Computed values

## N dangling bond (back-bonded to two Ga and one Al) near the Al2O3/Al0.25Ga0.75N(0001) interface, in the Al0.25Ga0.75N, 1.3 Å away from interface 2 with Al2O3, nitrogen face (000-1)
TASK results
remark: one site in one model; the same calculation in HSE06 failed its lab check on Si and SiC
thermodynamic charge transition level ε(0/-1) referenced to the Al0.25Ga0.75N valence band maximum: 1.00 eV

## an N vacancy near the interface of Si3N4 on the polar faces of Al0.25Ga0.75N, 0.8 Å into the Al0.25Ga0.75N from interface 2, the N face, (000-1), of Al0.25Ga0.75N against Si3N4, at a site bonded to 3 Ga + 1 Si
HISS results
remark: one site in one model; one charge is only metastable; not converged with the cell's size; the same calculation in HSE06 missed its lab check
thermodynamic charge transition level ε(-2/-3) referenced to the Al0.25Ga0.75N valence band maximum: 4.93 eV